{"compound": "cubic yttria", "system": "V_O defect, charge -1, spin 1/2, about C1 symmetry, nucleus: O with 4 Y at 2.21 to 2.29 Å, 4.54 Å from the atom with the most spin", "method": "DD-PBE0 on HSE06 geometries", "Fermi contact hyperfine coupling a_iso of ¹⁷O [MHz]": -10.7, "anisotropic part b of the ¹⁷O hyperfine interaction (A∥ = a_iso + 2b) [MHz]": -2.54, "∫(ρ↑ − ρ↓) dV over the atom's Voronoi cell [electrons]": 0.051}
{"compound": "gaseous Ti(C5H5)(NMe2)2Cl", "system": "from the crystal with space group P21/c, 4 formula units per primitive cell", "method": "rev-vdW-DF2", "molecular dipole moment [D]": 3.38, "harmonic frequency of the softest vibrational mode [cm-1]": 50, "Ti-Cl bond length (avg.) [Å]": 2.299, "Ti-N bond length (avg.) [Å]": 1.915, "Ti-C bond length (avg.) [Å]": 2.391}
{"compound": "HfO2", "space_group": "Pca21", "system": "vacancy of O, charge -1, spin 1/2, on the O site with 4 Hf at a mean 2.18 Å, about C1 symmetry, nucleus: Hf with 6 O at 2.04 to 2.23 Å, 3.38 Å from the atom with the most spin", "method": "HSE06 hybrid DFT", "remark": "hardly checked against measurements for such a metal; the electron may be partly the host's own; the orbital term is left out, and may be large; the isotropic part lacks core polarization", "¹⁷⁷Hf A-tensor eigenvalue of smallest magnitude [MHz]": 66.8, "principal component of A(¹⁷⁷Hf) with the second-largest magnitude [MHz]": 70.5, "largest-magnitude principal value of the ¹⁷⁷Hf hyperfine tensor [MHz]": 85.3}
{"compound": "the aqueous cleavage of the Si-O bond of Si(OH)3-OSiH3 (a cluster model of SiO2) by F⁻", "system": "3 further explicit waters, etchant at 1 mol/L, associative path", "method": "r2SCAN-D4/SMD//B3LYP-D4", "remark": "this method missed its lab check", "complexation free energy at 25 °C (reactant complex minus separated reactants) [kJ/mol]": -1.6, "free energy of the Si–F bond-forming transition state TS1 relative to the isolated reactants at 25 °C [kJ/mol]": 28.1, "free energy ΔG of the reaction intermediate referenced to infinitely separated reactants (adduct, 25 °C) [kJ/mol]": 21.6, "Gibbs free energy of TS2 (Si–O bond cleavage) relative to the separated reactants at 25 °C [kJ/mol]": 47.3, "Gibbs free energy change from the separated reactants to the product complex at 25 °C [kJ/mol]": 8.4}
{"compound": "mono-H-terminated Si(111), one H per top-layer Si", "system": "etch step (*Si)Ge(OH)3 → *Si(OH) + Ge(OH)2(g) (Ge(OH)2 leaving), lateral cell area of 1.15 nm²", "method": "r2SCAN+rVV10", "interatomic Si-O distance in the activated complex (bond made by the reaction) [Å]": 2.11, "Ge-O separation at the saddle point (bond broken in the reaction) [Å]": 1.93, "Ge-Si separation at the saddle point (bond broken in the reaction) [Å]": 2.46, "lower bound on ν‡, the imaginary frequency at the saddle point [cm-1]": 192}
{"compound": "2H-MoS2", "space_group": "P63/mmc", "system": "N on S's site next to interstitial H, 2H polytype, at the measured lattice, charge 0, atom: N with 1 H at 1.02 Å and 3 Mo at 2.09 Å, part of the defect", "method": "PBEsol ΔSCF on r2SCAN geometries", "remark": "such values missed their lab check", "N 1s core-level shift with respect to N_S in the -1 charge state [eV]": 1.65}
{"compound": "bare GaN(10-10) surface", "system": "Si atom (in ClH2Si; bonded to 2 H and Cl, and to N of the surface) of reacted SiH2Cl2 (split into ClH2Si (on Ga and N) and Cl (on Ga)), at a coverage of 1.01/nm²", "method": "PBEsol ΔSCF on r2SCAN+rVV10 geometries", "remark": "not checked against measurements; other products may be lower", "Si 2p3/2 BE shift relative to gas-phase SiH2Cl2 (Si bonded to 2 H and 2 Cl) [eV]": -2.03}
{"compound": "SiH3CH3(a) → CH3(a) + SiH3(a) on the Si-terminated (111) surface of TiSi2 with the C54 structure", "method": "rev-vdW-DF2", "breaking C-Si bond distance at the TS [Å]": 2.27, "magnitude of the imaginary frequency at the transition state in the rigid-slab approximation [cm-1]": 136, "q_Bader(ads) at the TS [e]": -0.48, "ZPVE correction to the forward barrier height [eV]": -0.03}
{"compound": "low-cristobalite SiO2(101) with 4.9 single silanol groups per square nanometre", "system": "reaction O-H* + Hf(OEt)4 → O-Hf(OEt)3* + EtOH (first ligand exchange), 1.63 nm² slab cell", "method": "r2SCAN+rVV10", "remark": "this method missed its lab check on barriers; no saddle was found; the barrier from the intact adsorbed state is unknown", "Ea from the start of the path [eV]": 0.00, "ΔE‡_overall, largest rise from any state to a subsequent one, desorption step included [eV]": 1.00}
{"compound": "glassy GeS2", "system": "one He atom, diffusion bottleneck in a single cell, its center 2.38 Å from the closest atom of the guest-free glass, closest contact d(He–S) = 2.63 Å", "method": "r2SCAN on r2SCAN+rVV10 geometries", "remark": "not checked against measurements; a learned potential made the glass; a lower path may be missing", "percolation barrier for permeation through the glass, measured from the free gas [eV]": 0.25, "energy barrier for diffusion along the easiest path through the glass (highest point minus lowest-energy site) [eV]": 0.21}
{"compound": "Si:HfO2 (monoclinic P21/c, 12.5% cation substitution, adjacent cation planes ⊥ polar-phase a axis filled in sequence)", "system": "Hf28Si4O64 supercell, cell shape and volume relaxed to zero stress", "method": "DFT (PBEsol)", "remark": "not checked against measurements", "relative energy with respect to the ferroelectric Pca2_1 phase [meV per formula unit]": -29.0}
{"compound": "amorphous HfO2 film on amorphous InGaZnO4", "system": "O vacancy with added 2 F (charge +2; 0.9 Å into the amorphous HfO2 from the interface; nearest its centre are O at 0.8 Å, Hf at 1.8 Å and F at 1.9 Å) in a stack", "method": "PBEsol on HSE06 geometries", "remark": "atoms' shifts narrowly missed their lab check; one small model of the interface; includes a wider rearrangement of the stack; atoms move off their sites", "initial-state O 1s binding energy shift due to the defect, for a single atom 0.8 Å from the defect centre [eV]": -0.27, "initial-state Hf 4f binding energy shift due to the defect, for a single atom 1.8 Å from the defect centre [eV]": 0.17, "initial-state Zn 2p binding energy shift due to the defect, for a single atom 1.9 Å from the defect centre [eV]": 0.62, "initial-state O 1s binding energy shift due to the defect, for a single atom 2.3 Å from the defect centre [eV]": 0.72, "initial-state Hf 4f binding energy shift due to the defect, for a single atom 2.6 Å from the defect centre [eV]": 0.10, "initial-state O 1s binding energy shift due to the defect, for a single atom 2.8 Å from the defect centre [eV]": 0.11}
{"compound": "gas-phase reaction SiF4(py) → SiF4 + pyridine", "system": "py: pyridine", "method": "ωB97M(2)//PBE0-D3(BJ)", "remark": "not checked against measurements", "DH_298 (bond dissociation enthalpy) [kJ/mol]": 37.0}
{"compound": "SiHBr2* on Mo(110)", "method": "RPBE//rev-vdW-DF2", "remark": "the same calculation in rev-vdW-DF2 missed its lab check; some starts fell apart, so it may be short-lived", "E_form (ref. HBr(g), SiH4(g), H2(g)) [eV]": -2.45}
{"compound": "surface reaction O2(ad) → 2 O(ad) on Ru(0001) with coadsorbed C2H5 (2.9 nm⁻²)", "system": "simulation cell of 1.02 nm² in the surface plane", "method": "optB88-vdW//rev-vdW-DF2", "remark": "the same calculation in rev-vdW-DF2 missed its lab check on clean surfaces' barriers; the layer rearranges into a higher form than its reference, and a lower one may exist; the search may have missed a lower arrangement of the layer; no saddle, as the path falls straight to the products", "proposed-path E_max relative to infinitely separated product adsorbates [eV]": 3.83}
{"compound": "beta-silicon nitride", "system": "Ge_Si-H_i pair, lowest formation energy configuration for each q", "method": "HSE06 hybrid DFT", "remark": "not checked against measurements", "lowest principal value of the elastic dipole tensor for q = -1, EF = E_VBM (positive = expansive) [eV]": 2.7, "elastic dipole tensor, middle principal component, q = -1, EF at VBM, positive if the defect expands the lattice [eV]": 5.8, "largest principal elastic dipole component, q = -1, Fermi level referenced to and set at the VBM (positive sign for lattice dilation) [eV]": 19.0}
{"compound": "Mo3Al", "space_group": "Pm-3n, cubic", "system": "Mo excess of 0.2 at.%", "method": "r2SCAN + transition-state theory with r2SCAN vibrations", "remark": "this method missed its lab check on diffusion in compounds; a lower path may exist", "Ea of the net-transport (non-tracer) diffusivity of Al at 300 °C [eV]": 5.93, "log10 of the mass-transport (non-tracer) diffusion coefficient of Al in cm²/s at 100 °C": -81.5, "log10 of the mass-transport (non-tracer) diffusion coefficient of Al in cm²/s at 300 °C": -53.7, "log10 of the mass-transport (non-tracer) diffusion coefficient of Al in cm²/s at 400 °C": -46.0, "diffusion prefactor D0 for net transport of aluminum, not tracer [cm²/s]": 0.03, "activation volume for net-transport (non-tracer) diffusion of Al [atomic volumes]": 0.76}
{"compound": "reaction cyclo[C(CHC)CHCHCHCH]* → CHCHCHC(CH)CHC* on Rh(111) precovered with 3.0 I per nm²", "system": "simulation cell of 1.01 nm² in the surface plane", "method": "RPBE//rev-vdW-DF2", "activation energy from the adsorbed reactant [eV]": 1.38, "reverse activation barrier from the adsorbed product [eV]": 0.43, "ΔETS relative to the clean surface (gas-phase reference for both) [eV]": 0.81}
{"compound": "abstraction reaction Zn(C2H5)2 + H → Zn(C2H4)(C2H5) + H2 in the gas phase", "method": "transition-state theory with Eckart tunneling on ωB97M-V//ωB97X-D3(BJ)", "log10 P_rxn (per collision, T = 100 °C, high-pressure limit)": -5.2, "log10 P_rxn (per collision, T = 200 °C, high-pressure limit)": -4.6, "log10 P_rxn (per collision, T = 300 °C, high-pressure limit)": -4.1, "log10 P_rxn (per collision, T = 400 °C, high-pressure limit)": -3.8}
{"compound": "polar orthorhombic (Pca21) Hf0.5Zr0.5O2 with Ni on 9.38% of the cation sites and compensating vacancies on 4.69% of the O sites", "system": "zero stress, single Zr15Hf14Ni3O61 SQS, homogeneous polarization switching via the tetragonal phase", "method": "r2SCAN+rVV10", "remark": "not checked against measurements", "energy barrier to polarisation reversal, ΔEb [meV per formula unit]": 34.1, "reaction energy of polarization switching, E_final − E_initial, without dopant rearrangement [meV per formula unit]": 29.6, "ferroelectric polarization Ps along c, half of the total reversal 2P_s [μC/cm²]": 42.8}
{"compound": "bare TiN(100) surface", "system": "reaction [C4H9O3P]H* + Hf(NMe2)4 → [C4H9O3P]Hf(NMe2)3* + HNMe2 (Hf(NMe2)4 = tetrakis(dimethylamido)hafnium) at a full inhibitor layer of butylphosphonic acid (bound by BuPO3H2 → PC4H10O3* + ½ H2; 5.6 per nm²), less one molecule per cell,, at a gas pressure of 10 Pa, in a 1.78 nm² simulation cell", "method": "transition-state theory on optB88-vdW//r2SCAN+rVV10", "remark": "not checked against measurements; an unconfirmed saddle; with estimated vibrations", "log10 of the net turnover frequency in s⁻¹ at 150 °C, neglecting competing reactions": -18.1, "log10 of the net turnover frequency in s⁻¹ at 250 °C, neglecting competing reactions": -16.1, "log10 of the net turnover frequency in s⁻¹ at 350 °C, neglecting competing reactions": -14.7}
{"compound": "gas-phase dissociation Si2Me6 → SiMe3 + SiMe3", "method": "PBE0-D3(BJ)//ωB97X-D3(BJ)", "remark": "not checked against measurements", "dissociation energy at 0 K [eV]": 3.29}
{"compound": "NiCl2 (10-14)", "system": "reaction Ni* + N2H4(g) → Ni(N2H4)* at a top Ni atom (originally bonded to 5 Cl), lateral cell area of 1.44 nm²", "method": "HSE06-D3(BJ)//r2SCAN+rVV10", "remark": "not checked against measurements", "reaction energy of the ligand uptake step [eV]": -1.28}
{"compound": "gaseous CrF2", "system": "name: chromium difluoride", "method": "B2GP-PLYP-D3(BJ)//ωB97X-D3(BJ)", "remark": "not checked against measurements", "vertical ionization energy [eV]": 10.13, "ionization energy (adiabatic) [eV]": 9.81, "vertical electron affinity [eV]": 1.03, "adiabatic electron affinity [eV]": 1.62, "VDE of the anion [eV]": 1.81}